Compound  System  Theory  Remark  Result
F_Te in free-standing monolayer 2H-MoTe₂  -  HSE06  such values missed their lab check  transition level above valence band (+1/0) 0.64 eV; transition level below conduction band (+1/0) 0.93 eV; transition level relative to the vacuum level (+1/0) -4.57 eV; transition level above valence band (0/-1) 1.43 eV; transition level below conduction band (0/-1) 0.14 eV; transition level relative to the vacuum level (0/-1) -3.79 eV
reaction GaCl(OH)(g) → GaCl(g) + OH(g)  -  ωB97M-V//ωB97X-D3(BJ)  not checked against measurements  bond dissociation energy at 0 K 1.97 eV
isolated Se atom on suspended pristine monolayer h-BN  -  rev-vdW-DF2 on r2SCAN+rVV10 geometries  r2SCAN+rVV10 missed the one such barrier measured; bonds of the sheet break open; the atom probably desorbs more easily than it passes; partly strain, at r2SCAN+rVV10's lattice constant  barrier to pass through the sheet from where it lands 7.41 eV
gas-phase dissociative ionization e⁻ + RuCpMe(CO)2 → RuCp(CO)2 + CH3⁺ + 2 e⁻  -  ωB97M-V//ωB97X-D3(BJ)  not checked against measurements  thermochemical threshold energy at 0 K 12.07 eV
WF₆···Si(NH₂)₄ reactant complex on the gas-phase pathway to W(NH₂)F₅ + SiF(NH₂)₃  singlet; second reactant: a molecular model of an amino group; surface modeled: silicon nitride  ωB97X-D3(BJ)  -  entropy at 298 K and 1 bar relative to the separated reactants -158.1 J/(mol K); total Hirshfeld charge on the first reactant's atoms -0.27 e
HF(ads) → F(ads) + H(ads) on Mo(110) with 7.1 F atoms per nm² preadsorbed  lateral cell area: 1.12 nm²  r2SCAN+rVV10//rev-vdW-DF2  the same calculation in rev-vdW-DF2 missed its lab check on clean surfaces' barriers; the layer rearranges into a higher form than its reference, and a lower one may exist  reverse activation barrier from the separately adsorbed products 1.82 eV
amorphous Ga-Zn oxide (Ga:Zn = 1:5)  Ga atom (bonded to 4 O at 1.78 to 1.96 Å), defect-free, quenched sample 1  HSE06 on r2SCAN geometries  such values missed their lab check; a learned potential made the glass  quadrupole coupling C_Q of ⁷¹Ga 29.5 MHz
one Ti atom replacing one Al atom 1.1 Å under the Al-terminated (110) face of Al₃Ti  -  BEEF-vdW on rescaled rev-vdW-DF2 geometries  the same calculation in rev-vdW-DF2 missed its lab check on pure metals  substitution energy (Ti taken from solid Ti, Al returned to solid Al) 0.31 eV; segregation energy (from the like site 4.0 Å deep, negative if this site is favored) 0.01 eV
pyridine on clean Ru(0001)  molecularly adsorbed at 0.99 per nm²  r2SCAN+rVV10  this method missed its lab check  adsorption energy (negative if bound) -2.79 eV
+2 charged peroxide defect (self-trapped holes) in amorphous InGaZnO₄ with a low density of 5.53 g cm⁻³  on atoms within a few Å of an O site at the top of the valence band, originally bonded to Ga at 2.00 Å, Zn at 2.06 Å, In at 2.08 Å, In at 2.16 Å, Fermi level at the conduction band minimum, against the perfect film  r2SCAN  a learned potential made the glass; not checked against measurements, and a related check on crystals missed; one site in one model; includes a lasting rearrangement of the glass; the holes would rather be in the valence band  formation energy (charge +2) 3.35 eV
clean Cu(111) surface  surface Cu atom (bonded to 9 Cu, and to 2 C of the adsorbate; 0.1 Å above the adsorbate-free surface's top heavy atom; one of 2 alike) beside intact adsorbed CpH, adsorbate coverage of 1.14 per nm²  RPBE ΔSCF on r2SCAN+rVV10 geometries  its lab check passed, but had no case like this  core-level Cu 2p3/2 binding energy (from the Fermi level, calibrated to one measured line) 932.87 eV; core-level Cu 2p3/2 binding-energy shift (relative to the substrate's own line) 0.06 eV
polar orthorhombic (Pca21) ZrO₂ with Ce on 6.25% of the cation sites  on a (111) polar-phase template at +2% epitaxial strain, in its own energetically favored orientation, one Zr₃₀Ce₂O₆₄ quasirandom configuration  r2SCAN+rVV10  -  mean Bader charge of Ce 2.42 e; mean Bader charge of Zr 2.69 e; mean Bader charge of O -1.34 e